Simulation summary

Crystal	Space group	Theory	Heat of formation [eV/atom]
RuPt4	I4/m	LDA	0.0
Sc4GaPS2	P2/m	PBEsol	-1.5
Cu2TeBr6	R-3	vdW-DF2	-0.6
Ti6HfV2In3	Cmmm	PET-OMat-S (machine-learned potential)	-0.1